formula	symmetry	theory	Sc-projected mean phonon frequency [cm-1]	Ru-projected mean phonon frequency [cm-1]	Al-projected mean phonon frequency [cm-1]
Sc2RuAl3	P6_3/mmc	r²SCAN	181	144	284